K2Mg3Te4 (P1) by r²SCAN+rVV10 → maximum thickness-shear electromechanical coupling coefficient k² 0.7 %, maximum e<sub>31</sub>,f 0.11 C/m², maximum piezoelectric energy-harvesting FOM (e<sub>31</sub>,f)²/(ε_0ε_r) 0.2 GPa
WThLi<sub>2</sub>N<sub>4</sub> (Pc, monoclinic) by DFT (r2SCAN) → maximum thickness-shear electromechanical coupling coefficient k² 43.3 %
SiO<sub>2</sub> (C2, monoclinic) by DFT (r2SCAN) → maximum thickness-shear electromechanical coupling coefficient k² 1.6 %
Cs<sub>3</sub>TaNb<sub>2</sub>O<sub>6</sub>F<sub>6</sub> (Pc, monoclinic) by DFT (r2SCAN) → maximum thickness-shear electromechanical coupling coefficient k² 85.1 %, maximum e<sub>31</sub>,f 8.12 C/m², maximum piezoelectric energy-harvesting FOM (e<sub>31</sub>,f)²/(ε_0ε_r) 82.2 GPa
Zn(OH)2·H2O (P1) by DFT-PBEsol → maximum thickness-shear electromechanical coupling coefficient k² 12.2 %, maximum e<sub>31</sub>,f 0.29 C/m², maximum piezoelectric energy-harvesting FOM (e<sub>31</sub>,f)²/(ε_0ε_r) 1.6 GPa